With r²SCAN+rVV10, we obtain for K2ZrI6 in R-3 a theoretical density of 4.18 g/cm³, an energy above the lowest-energy combination of other phases of 19 meV per atom and an energy of cohesion of 3.20 eV atom⁻¹. Calculations on Ga₄Y₂La in Immm, orthorhombic with DFT (r2SCAN) yield a theoretical density of 5.90 g/cm³, an energy above the lowest-energy combination of other phases of 7 meV per atom, an energy of cohesion of 4.14 eV atom⁻¹ and an electronic density of states at the Fermi level N(E_F) of 0.54 per eV per atom. Calculations on NbZrSe₄ in P2/m, monoclinic with rev-vdW-DF2 yield a theoretical density of 5.98 g/cm³, an energy above the lowest-energy combination of other phases of 44 meV per atom and an electronic density of states at the Fermi level N(E_F) of 0.43 per eV per atom. Calculations on HgAg₂SiSe₃S in Cm, monoclinic with r²SCAN+rVV10 yield a theoretical density of 6.11 g/cm³, an energy above the lowest-energy combination of other phases of 42 meV per atom and an energy of cohesion of 3.20 eV atom⁻¹. Calculations on Hg2BeTe3 in Cmc21 with r²SCAN+rVV10 yield a theoretical density of 7.36 g/cm³, an energy above the lowest-energy combination of other phases of 13 meV per atom and an energy of cohesion of 2.40 eV atom⁻¹. With r²SCAN+rVV10, we obtain for Ta5W3 in Im-3m (no spin) a theoretical density of 17.87 g/cm³, an energy of cohesion of 8.42 eV atom⁻¹ and an electronic density of states at the Fermi level N(E_F) of 0.914 per eV per atom. With DFT (r2SCAN), we obtain for orthorhombic FeLaO₃ in Pnma, orthorhombic a theoretical density of 6.64 g/cm³, an energy above the lowest-energy combination of other phases of -70 meV per atom and an energy of cohesion of 6.21 eV atom⁻¹. Experiment gives it a density of 6.631 g/cm³ (perovskite, from unit-cell volume). With DFT (r2SCAN), we obtain for NaCl-type RhH a theoretical density of 10.63 g/cm³, an energy of cohesion of 3.84 eV atom⁻¹ and an electronic density of states at the Fermi level N(E_F) of 0.50 per eV per atom. With DFT (r2SCAN), we obtain for Ga₂Ca₃Ge₃O₁₂ garnet a theoretical density of 4.83 g/cm³, an energy above the lowest-energy combination of other phases of -47 meV per atom and an energy of cohesion of 5.35 eV atom⁻¹. Calculations on gamma-Li₃PS₄ with r²SCAN+rVV10 yield a theoretical density of 1.93 g/cm³, an energy above the lowest-energy combination of other phases of -16 meV per atom and an energy of cohesion of 3.67 eV atom⁻¹. With DFT (r2SCAN), we obtain for Cr₆CN₂ in P3̄1m, trigonal a theoretical density of 6.27 g/cm³, an energy above the lowest-energy combination of other phases of 93 meV per atom, an energy of cohesion of 4.53 eV atom⁻¹ and an electronic density of states at the Fermi level N(E_F) of 0.37 per eV per atom. Calculations on Nb₃Se₂ in P3̄m1, trigonal with r²SCAN+D4 yield a theoretical density of 7.04 g/cm³, an energy above the lowest-energy combination of other phases of 296 meV per atom and an electronic density of states at the Fermi level N(E_F) of 0.63 per eV per atom. Calculations on MnZrB₂O₆ in R3̄, rhombohedral with r²SCAN+U yield a theoretical density of 4.20 g/cm³ and an energy above the lowest-energy combination of other phases of 9 meV per atom. With DFT (r2SCAN), we obtain for FeThAsN in P4/nmm, tetragonal a theoretical density of 8.63 g/cm³, an energy above the lowest-energy combination of other phases of -95 meV per atom and an energy of cohesion of 5.82 eV atom⁻¹. With r²SCAN+U, we obtain for spinel Fe₂ZnO₄ a theoretical density of 5.31 g/cm³ and an energy above the lowest-energy combination of other phases of 0 meV per atom. Measurements on it find a density of 5.3 g/cm³ (franklinite, spinel, natural mineral, some Mn substitution, from specific gravity). With r²SCAN+rVV10, we obtain for rutile SnO₂ a theoretical density of 6.95 g/cm³ and an energy of cohesion of 5.01 eV atom⁻¹. As measured, it has a density of 6.99 g/cm³ and a cohesive energy of 4.77 eV per atom (tetragonal, atomization enthalpy at 298 K, thermochemical cycle).